First-principles data

r²SCAN+rVV10 gives a free-standing (-111) film of 5 cation layers cut from monoclinic (P21/c) ZrO2 (with 1 NH3 taken up on each face per 44 Å² cell) (remark: not checked against measurements) a surface stress along the cell's 6.76 Å edge (positive if tensile) of 3.83 N/m, a surface stress perpendicular to the cell's 6.76 Å edge (positive if tensile) of 2.36 N/m and a magnitude of the shear surface stress along the cell's 6.76 Å edge of 0.36 N/m.